First-principles data

compound	space group	system	functional	remark	result
a-InGaZnO₄	-	O atom (bonded to 2 In and 1 Zn at 1.91 to 2.10 Å), quenched, defect-free, sample ID 1	HSE06 on r2SCAN geometries	such values missed their lab check; a learned potential made the glass	¹⁷O quadrupolar coupling constant C_Q 5.80 MHz
single CO₂ molecule on pristine free-standing 2D SiO₂ (hexagonal bilayer)	-	-	transition-state theory on RPBE-D3(0) on r2SCAN+rVV10 geometries	not checked against measurements; rough, by a factor of ten or more; no tunnelling	log10 of the permeation rate per pore in s⁻¹ from the gas at 1 bar and 25 °C -12.5; log10 of the permeation rate per pore in s⁻¹ from the gas at 1 bar and 400 °C -3.0
monoclinic hafnium oxide	P2₁/c, monoclinic	Y replacing Hf (YHf), spin state with total moment 2 μB for defect charge +1 and 1 μB for defect charge 0	HISS	the same atoms are lower as another defect; such values missed their lab check	vertical transition energy for radiative electron capture, initial charge state +1 4.51 eV